Simulation summary

Calculations on cesium hexafluorostannate (Cs2SnF6) [Fm-3m, #225] with DFT-r2SCAN yield an average electronic part of the relative permittivity of 2.037, a directionally averaged long-wavelength refractive index of 1.427 and a birefringence (ne − no) of 0.000.

Calculations on a Se substitutional on P (site 2 of 2) in strontium gold phosphide Sr8AuP5 [I-4, #82] (1/10 substitution) with B1WC yield a calculated widest DOS gap near the Fermi level EF of 1.071 eV, a total magnetic moment per cell of 1 μB and a largest atomic spin magnetic moment of 0.050 μB.

Calculations on an In substitutional on Ga in intermetallic YPd8Ga4 [C2/m, #12] (1/8 substitution) with r²SCAN+rVV10 (remark: doubtful: it includes the strain energy of another functional's geometry) yield an energy of substitution of 0.69 eV.

Calculations on a neutral Ti vacancy (site 1 of 2) in strontium calcium titanium nitride SrCaTi2N4 [P4mm, #99] (supercell of 32 atoms) with PBEsol0 (remark: doubtful: the moment doesn't fit the electron count, so bands are partly filled on this k-mesh) yield a calculated gap between the highest occupied and lowest unoccupied levels of 0.000 eV, a total magnetic moment per cell of 3 μB and a largest atomic spin magnetic moment of 0.666 μB.

With DFT-PBEsol, we obtain for intermetallic Pd8AgGa2 [C2/m, #12] (remark: without LO-TO splitting) a highest phonon wavenumber at q = 0 (without LO–TO splitting) of 230 cm⁻¹.

Experimentally, undoped BaO (Fm-3m) has a band gap of 4.2 eV (single crystal). With DFT-HSE06, we obtain for Y substituting for Ba in BaO [P42/mnm] (1 in 16) a calculated widest DOS gap near the Fermi level EF of 2.651 eV and a calculated gap between the highest occupied and lowest unoccupied levels of 0.000 eV.

Calculations on Pd substituting for Pt in Pt2B [P63/mmc] (1 in 16) with vdW-DF-cx yield an electronic density of states near the Fermi level (within about 0.4 eV) of 0.500 states/eV per atom.

Calculations on a 2D slab of lithium platinum bromide Li2PtBr6 [P-31m, #162] (layer count 1) with HSE06+BSE yield an Eb (lowest direct exciton) of 2.374 eV and an energy of the first bright exciton of 1.952 eV.

With HLE17, we obtain for intermetallic SrMg8Ir4 [I4/mmm, #139] an electronic density of states near the Fermi level (within about 0.4 eV) of 0.530 states/eV per atom.

With DFT-r2SCAN, we obtain for a Mn substitutional on Ti in intermetallic TiCu5 [F-43m, #216] (1/4 substitution) an a-axis lattice constant of 6.705 angstrom, an average distance from the dopant site to its 16 nearest neighbors of 2.818 angstrom and a lattice volume change on a per-atom basis of 0.210 %.

With DFT-PBEsol, we obtain for a W substitutional on vanadium in tantalum niobium vanadium nitride TaNb2VN4 [P-6m2, #187] (1/4 substitution) an energy of substitution of 1.15 eV.

Calculations on a neutral N interstitial in Au4Ag7Sb [C2/m] (36-atom cell, from the pure elements) with DFT-HSE06 (remark: doubtful: it includes the strain energy of another functional's geometry) yield an E_form of 3.52 eV.

With PET-OMat-S (machine-learned potential), we obtain for a neutral Co-on-Ga antisite defect in intermetallic Mn2Co3Ga [P-3m1, #164] (36 atoms per supercell, pure elements as reference) an E_form of 1.21 eV.

Calculations on the (100) surface of MgZnO2 [Pmmn] (4.5 Å film) with DFT (LDA) yield an E_vac − EF of 4.29 eV.

With HSE12s, we obtain for intermetallic VIr3(311) [Pm-3m, #221] (film 6.9 angstroms in thickness) a calculated energy band gap of 0.00 eV.

Calculations on the (010) surface of GaAlN2 [Pna21] (9.4 Å film) with DFT-r2SCAN yield an E_vac − E_CBM of 3.16 eV.